Computed values

compound & symmetry & system & theory & remark & result \\
\hline
MgHg$_{3}$Te$_{4}$ & P-43m & - & SCAN+rVV10 & - & E$_{form}$ -0.33 eV per atom \\
MgIn$_{3}$Ga$_{2}$O$_{8}$ & Imm2 & - & MACE-MPA-0 (machine-learned potential) & - & bulk modulus K 130 GPa \\
Nb$_{2}$PtPd$_{3}$ & Pmm2 & - & SCAN+rVV10 & - & DOS within ~0.2 eV of E$_{F}$ 0.582 states/eV per atom \\
Ir$_{2}$NiAg$_{2}$ & R-3m & - & PBEsol & - & DOS within ~0.2 eV of E$_{F}$ 0.920 states/eV per atom; spin polarisation near the Fermi level -12.86 %; Hill shear modulus 92.81 GPa; Hill Young's modulus E$_{H}$ 243.7 GPa; single-crystal elastic constant C11 417.9 GPa; single-crystal elastic constant C12 156.6 GPa \\
InGa$_{2}$P$_{2}$As & I-4m2 & under biaxial strain of +1.2% in the (001) plane & HSE06 & - & computed bandgap energy 1.52 eV \\
BaCaS$_{2}$ & R-3m & under biaxial strain of +1.6% in the (0001) plane & HSE06 & - & minimum optical phonon frequency ω$_{min}$ at the Γ point (imaginary modes negative) 103.3 cm^-1 \\
BaCrF6 & R-3m & at 12 GPa & PBEsol & without LO-TO splitting & highest optical phonon frequency at Γ 666 cm^-1 \\
Ti$_{3}$Al$_{5}$ & Fmm2 & - & SCAN & - & E$_{form}$ -0.24 eV per atom \\